At the DFT (r2SCAN) level, the point defect $\mathrm{Hf_{Zr}}$ in zirconium carbosulfide MAX phase (1 in every 16 substituted) shows a density of states within about 0.4 eV of the Fermi level of 0.220 states/eV per atom.
At the DFT-PBEsol level, ThAl4C4 (space group I4/m) shows a density of states within about 0.4 eV of the Fermi level of 0.129 states/eV per atom.
At the DFT-PBE level, a (10-10) film of Fe2Ni (about 10 Å thick ({211} on the underlying cubic axes)) shows a work function of 4.25 eV.
According to DFT (r2SCAN), a neutral Ir vacancy in IrO2 (space group P42/mnm) (24-atom cell) has a mean outward shift of the defect site's first shell of neighbours of 0.104 Å and a largest shift of a host atom of 0.144 Å.
At the DFT-PBE level, a L12 Fe$_{3}$Ge(111) slab (film 10.5 angstroms in thickness) shows a mean distance to the nearest neighbour of 2.526 Å, a distance between the film's outermost nuclei of 8.857 Å and a shortest distance between two atoms of 2.498 Å.
At the PBEsol+D3 level, the point defect $\mathrm{V_{N}}$[0] (site 1 of 4) in α-silicon nitride (28-site supercell, μ_N at the N-rich limit) shows a defect formation energy of 6.04 eV.
At the DFT-PBEsol level, Zr$_{2}$MoWO$_{10}$ (space group Cm) shows a lattice constant a of 7.814 Å, a lattice constant b of 7.542 Å, a lattice constant c of 7.126 Å and a β of the conventional cell of 115.1 °.
According to DFT-PBEsol, NaLiNb$_{2}$O$_{6}$ (space group R3) (remark: doubtful: it includes the strain energy of another functional's geometry) has an energy of formation of -2.59 eV/atom.
At the PBE+D3(BJ) level, a sheet of InGaSe$_{2}$ (space group Pm) (1-layer) shows an energy of formation of -0.44 eV/atom.
At the SevenNet-l3i5+D3(BJ) (machine-learned potential) level, the point defect $\mathrm{V_{Ta}}$[0] in monoclinic lanthanum tantalate (space group P2$_{1}$/c) (24-atom supercell, referenced to the pure elements) shows a defect formation energy of 13.77 eV.
At the HSE06@PBE level, calcite-type aluminum orthoborate (space group R$\bar{3}$c) shows a calculated widest gap near the Fermi level of 7.794 eV and a calculated gap between filled and empty levels of 7.794 eV.
According to DFT (r2SCAN), a CSi$_{3}$(11$\bar{2}$0) slab (space group R3m) (film 6.8 angstroms in thickness) has a work function of 4.87 eV.
According to DFT-PBEsol, Mg$_{3}$NiF$_{8}$ (space group P2/m) has a largest spin moment on one atom of 1.709 μB.
According to PET-OMAD-S (machine-learned potential), a chalcopyrite copper gallium diselenide(110) slab (film 7.8 angstroms in thickness) has a surface energy of 0.39 J/m2.
At the vdW-DF-C09 level, the point defect $\mathrm{P_{Te}}$ (site 8 of 8) in WMo$_{2}$SnTe$_{8}$ (space group Pm) (1 in every 16 substituted) (remark: doubtful: it includes the strain energy of another functional's geometry) shows a substitution energy of 0.29 eV.
According to DFT-PBEsol, a chalcopyrite copper aluminum diselenide(110) slab (space group I$\bar{4}$2d) (film 5.9 angstroms in thickness) has an ionization energy of 5.50 eV.
At the DFT-PBE level, a MoReS$_{2}$Te$_{2}$(110) slab (space group Imm2) (film 15.3 angstroms in thickness) shows a surface energy of 0.41 J/m2.
At the TPSS level, the point defect $\mathrm{Ta_{V}}$ in Zr$_{3}$VC$_{4}$ (space group Pm$\bar{3}$m) (1 in every 4 substituted) (remark: doubtful: it includes the strain energy of another functional's geometry) shows a substitution energy of -1.59 eV.
According to DFT-PBEsol, the point defect $\mathrm{Se_{S}}$[0] (site 1 of 3) in a sheet of HfSSe (27-atom supercell, referenced to the pure elements) (remark: doubtful: it includes the strain energy of another functional's geometry) has a defect formation energy of 0.44 eV.
According to DFT-PBEsol, B3C6PN2 (space group P1) has a density of 3.428 g/cm³, a mean distance to the nearest neighbour of 1.586 Å, a lattice constant a of 3.741 Å, a lattice constant b of 4.590 Å, a lattice constant c of 5.322 Å and a mean distance from N to its 4 nearest neighbours of 1.588 Å.
At the DFT-PBE level, the (10-10) surface of CoAl (space group R-3m) (6.2 Å film) (remark: doubtful: it includes the strain energy of another functional's geometry) shows a surface energy of 1.67 J/m2.
At the PET-MAD-S 1.6 (machine-learned potential) level, Cu$_{5}$Ag$_{3}$ (space group I4/mmm) (remark: doubtful: the cell and its end members may not have kept one structure) shows an energy of mixing from Ag and Cu in the Fm-3m structure of 121.5 meV/atom.
At the PBE0@PBE level, a SrCaF$_{4}$(101) slab (space group P4/mmm) (film 12.9 angstroms in thickness) shows an ionization energy of 9.96 eV.
At the DFT (r2SCAN) level, the point defect $\mathrm{V_{N}}$[0] (next to 1 Hf, 3 Ti and 2 Zr) in HfZr$_{2}$Ti$_{3}$N$_{6}$ (space group P1) (36-atom supercell, referenced to the pure elements) shows a defect formation energy of 3.28 eV.